DFT results

formula, symmetry, method, remark, result
CaAgZnAl₂, "Imm2, no. 44", DFT (PBEsol), -, bulk modulus B 65 GPa
ScMo5, C2/m, PBEsol+DMFT, -, largest screened d-shell local moment in the paramagnetic phase 0.077 μB; largest instantaneous d-shell magnetic moment 1.768 μB; quasiparticle mass renormalisation 1.085
Cs₂SnZn₂Te₄, "C2/m, no. 12", DFT (PBEsol), without LO-TO splitting, maximum zone-center phonon frequency (no LO-TO splitting) 192 1/cm
Ru2PtCuAl2, C2, r2SCAN meta-GGA, -, E_form -0.40 eV atom⁻¹